First-principles data

We ran GGA-PBEsol on CoNi4 in C2/m and found that its magnetic moment per atom is 0.8 μB/atom.
We ran GGA-PBEsol on Ni2GeSi in P21 and found that its average volume per atom is 12 A^3/atom.
We ran GGA-PBE on a CoAg(11-20) slab in P-6m2 (6.7 Å film) and found that its average DOS within approximately ±0.2 eV of the Fermi level is 1.132 states/eV per atom, its spin polarization P close to the Fermi level is -75.53 % and its maximum site-projected spin moment is 1.820 Bohr magnetons.
When a Mg2ZnO3(010) slab in Immm (4.3 Å film) is calculated with PBEsol+D3(BJ), the electron affinity (EA) is 2.5 eV.
We ran GGA-PBEsol on a neutral Se antisite on the S site (site 3 of 3) in a sheet of ordered PtSe0.25S1.75 (36-atom cell) (remark: doubtful) and found that its ionisation energy is 6.4 eV.
We ran r²SCAN on Sb at the Mg position in magnesium oxide (1 in 27) (remark: doubtful: it includes the strain energy of another functional's geometry) and found that its substitution energy E_sub is 10.1 eV.
When a nanosheet of CdI2-type titanium ditelluride (1 layer) is calculated with r²SCAN+D3(BJ)-ATM, the average DOS within approximately ±0.2 eV of the Fermi level is 0.385 states/eV per atom.
We ran vdW-DF on a NiAgAl2(010) slab in C2/m (5.7 Å film) (remark: doubtful: it includes the strain energy of another functional's geometry) and found that its surface formation energy is 1.2 J m⁻².
When an ordered Si0.5Ge0.5(11-20) slab in R-3m (7.9 Å film, hydrogen-capped) is calculated with HSE06@PBE, the ionisation energy is 4.9 eV.
We ran GGA-PBEsol on the (110) surface of CoPtAuCu in Pmm2 (6.7 Å film) (remark: doubtful) and found that its average DOS within approximately ±0.2 eV of the Fermi level is 1.124 states/eV per atom and its spin polarization P close to the Fermi level is -62.21 %.
We ran GGA-PBEsol on Ag at the Cu position in NiCuAl2 in P4/mmm (25% Ag) and found that its average DOS within approximately ±0.4 eV of the Fermi level is 0.246 states/eV per atom.
When ordered Mg0.25Zn0.75S0.75Se0.25 in Amm2 is calculated with GGA-PBEsol (remark: doubtful: it includes the strain energy of another functional's geometry), the formation energy per atom is -0.9 eV/atom.
When an ordered Ge0.5Si0.5O2(100) slab in Cmmm (12.3 Å film) is calculated with GGA-PBEsol (remark: doubtful: it includes the strain energy of another functional's geometry), the surface formation energy is 1.3 J m⁻².
We ran PBE+D3 on BiSbSeTe2 in C2/m and found that its formation energy per atom is -0.2 eV/atom.
We ran MACE-MPA-0 (machine-learned potential) on an ordered ZnS0.5Se0.5(11-20) slab in P3m1 (9.6 Å film) and found that its surface formation energy is 0.3 J m⁻².
When a Ta2NbC3(001) slab in Immm (4.7 Å film) is calculated with GGA-PBE (remark: doubtful: it includes the strain energy of another functional's geometry), the surface formation energy is 3.4 J m⁻².
Experimentally, Al2O3 (phase not stated) has a mean surface energy of 0.905 J/m² (polycrystal). We ran GGA-PBEsol on the (100) surface of θ-Al2O3 in C2/m (17.4 Å film) (remark: doubtful: it includes the strain energy of another functional's geometry) and found that its surface formation energy is 0.8 J m⁻².
We ran PET-MAD-S 1.6+D3(BJ) (machine-learned potential) on a calcium nitride chloride(11-20) slab in P-3m1 (5.4 Å film) and found that its surface formation energy is 1.2 J m⁻².
When CuAgAl2S2Se2 in P1 is calculated with PW91 (remark: doubtful: it includes the strain energy of another functional's geometry), the formation energy per atom is -0.7 eV/atom.
We ran GGA-PBE on WReO6 in P4/mmm (remark: doubtful) and found that its average DOS within approximately ±0.4 eV of the Fermi level is 0.161 states/eV per atom.
We ran AM05 on the (110) surface of B2 RuAl in Pm-3m (6.3 Å film) and found that its surface formation energy is 2.6 J m⁻².
We ran PET-MAD-S 1.6 (machine-learned potential) on a neutral Li vacancy (site 1 of 2) in Li2Zn in Cm (27-atom cell, Zn-rich) and found that its defect formation enthalpy ΔHf is 0.5 eV.
We ran GGA-PBEsol on Al substituting for Cd in hcp Cd in P63/mmc (1 in 36) and found that its lattice parameter a is 2.908 angstrom, its unit cell dimension c is 5.737 angstrom, its ⟨dNN⟩ (dopant site, 12-fold coordination) is 3.090 angstrom and its per-atom volume change ΔV/V0 is -0.009 %.
When an ordered Si2.5Ge1.5C(100) slab in I-4m2 (7.1 Å film) is calculated with DFT-LDA, the average DOS within approximately ±0.2 eV of the Fermi level is 0.223 states/eV per atom.